Calculated properties

Q: What does DFT-PBEsol give for NbFeGe2 (space group P4/nmm)?
A: The a-axis length is 3.625 Å, the c-axis length is 9.048 Å, the ρ_calc is 8.213 g/cm3, the average nearest-neighbor distance is 2.541 Å and the shortest nearest-neighbor distance is 2.455 Å.

Q: What does r2SCAN+D4+SOC give for the (110) surface of Ag4CuAl3 (space group P2/m) (7.4 Å film) (remark: doubtful: it includes the strain energy of another functional's geometry)?
A: The surface energy γ is 1.03 J/m^2.

Q: What does rev-vdW-DF2 give for Bi3Ag4SbO4S4 (space group I4mm) (remark: doubtful: the cell and its end members may not have kept one structure)?
A: The mixing energy relative to AgBiOS and AgSbOS in the P4/nmm structure is -5.979 meV per atom.

Q: What does WC give for MoHfSi4 (space group P4/mmm)?
A: The near-Fermi-level density of states (DOS, window half-width ≈ 0.2 eV) is 0.275 states/eV per atom.

Q: What does DFT-r2SCAN give for Ti2MgCaO6 (space group Pmn21) (remark: doubtful: the cell and its end members may not have kept one structure)?
A: The mixing energy relative to CaTiO3 and MgTiO3 in the Pnma structure is 24.17 meV per atom.

Q: What does DFT-PBEsol give for the PrCsS2(11-20) surface (space group R-3m) (8.4 Å thick film)?
A: The electron work function is 2.76 eV.

Q: What does SG4 give for the AlCuRhSc(110) surface (space group F-43m) (8.7 Å thick film)?
A: The near-Fermi-level density of states (DOS, window half-width ≈ 0.2 eV) is 0.613 states/eV per atom.

Q: What does DFT (LDA) give for TlRbS5 (space group Cm)?
A: The calculated largest eigenvalue gap in the neighborhood of the Fermi level is 1.487 eV and the calculated HOMO-LUMO energy gap ΔE_HL is 1.487 eV.